crystal  space group  functional  result  experiment
orthorhombic Th5AsS4  No. 71  r2SCAN  V/N 24.2 Å³ per atom  -
monoclinic Sr2LuOsO6  No. 14  r2SCAN  computed energy gap 0.91 eV  -
tetragonal CaNi2SiP  No. 129  r2SCAN  total magnetic moment per atom 0.00 Bohr magnetons per atom  -
BiInTe  Pnma  HSE06, with r2SCAN's spin-orbit correction  computed cell absorber Eg 0.46 eV  -
triclinic Fe9O10  No. 2  r2SCAN+U  energy gain of the lowest magnetic state found (collinear or noncollinear) over the trial's own order 5.0 meV per magnetic atom; noncollinear stabilization energy with the crystal structure held fixed 0.0 meV per magnetic atom; energy lowering from the most stable collinear to a non-collinear spin structure 0.0 meV per magnetic atom; energy gain of noncoplanar order over the lowest coplanar or collinear state 0.0 meV per magnetic atom; energy gain of the most stable spin configuration, collinear or otherwise, over ferromagnetic alignment 50 meV per magnetic atom; magnetisation μ₀M with spins free to rotate 0.00 T  -
Ti3FeAs2  P21/m  r2SCAN  density ρ 6.42 g/cm^3; decomposition energy ΔEd (compound minus competing phases) 42 meV/atom; cohesive energy 4.88 eV atom⁻¹; density of states at the Fermi level 0.51 per eV per atom  -
InP3O9  Cc  HSE06  computed energy gap 6.67 eV  InP3O9 (phase not stated): band gap = 5.6 eV
Ba2CaSbO5F  I4mm  r2SCAN  density ρ 5.78 g/cm^3; decomposition energy ΔEd (compound minus competing phases) 13 meV/atom; cohesive energy 5.26 eV atom⁻¹  -